- freestanding (100)-oriented nonpolar Pbcn Hf0.5Zr0.5O2 thin film with a thickness of 6 cation layers, indexed on a 4.9 × 5.7 × 5.2 Å cell, Hf and Zr in alternate planes, at -1.5% biaxial strain, bare: r2SCAN+rVV10 (remark: not checked against measurements; it may have no barrier to the lower form; only metastable) effective coordination number (ECoN) of cation layer 1 from the higher-vacuum-level surface 4.5, effective coordination number (ECoN) of cation layer 2 from the higher-vacuum-level surface 5.5, effective coordination number (ECoN) of cation layer 3 from the higher-vacuum-level surface 5.7, effective coordination number (ECoN) of cation layer 4 from the higher-vacuum-level surface 5.8, effective coordination number (ECoN) of cation layer 5 from the higher-vacuum-level surface 6.3, effective coordination number (ECoN) of cation layer 6 from the higher-vacuum-level surface 4.7
- vacuum-separated HfO2 (211) slab containing 5 cation planes and constructed from the antipolar orthorhombic structure (space group Pbca), indexed on a 10.0 × 5.2 × 5.0 Å cell, with 8 H2O taken up on each face per 89 Å² cell: r2SCAN+rVV10 (remark: not checked against measurements) eff. coordination no., cation layer 1 from the surface, avg. of both faces 6.8, eff. coordination no., cation layer 2 from the surface, avg. of both faces 6.8, eff. coordination no., cation layer 3 from the surface, avg. of both faces 6.9
- substrate-free ZrO2 film with a thickness of 8 cation layers, cut parallel to the (101) plane of the polar Pca21 crystal, polar axis c, with 1 × (O replaced by N on the positive face and H⁺ added on the negative face) per 37 Å² cell: r2SCAN+rVV10 (remark: not checked against measurements) layer-resolved ECoN, cation layer 1 from the positive (P+) polar surface 5.2, layer-resolved ECoN, cation layer 2 from the positive (P+) polar surface 6.4, layer-resolved ECoN, cation layer 3 from the positive (P+) polar surface 6.8, layer-resolved ECoN, cation layer 4 from the positive (P+) polar surface 6.8, layer-resolved ECoN, cation layer 5 from the positive (P+) polar surface 6.7, layer-resolved ECoN, cation layer 6 from the positive (P+) polar surface 6.7